First-principles data

With r2SCAN+rVV10, we obtain for Cu1 Sb2 U1 (space group P21/m, monoclinic) a formation energy of -0.44 eV per atom.